Task: estimate the r2SCAN result for Sc5Sn2Bi2 intermetallic (Cmce).
Answer: Sc 3d orbital occupancy per atom 1.8, occupied Sc 3d band center relative to the Fermi level -1.89 eV, Sn 5s orbital occupancy per atom 1.4, occupied Sn 5s band center relative to the Fermi level -7.97 eV, Sn 5p orbital occupancy per atom 3.3 and occupied Sn 5p band center relative to the Fermi level -2.64 eV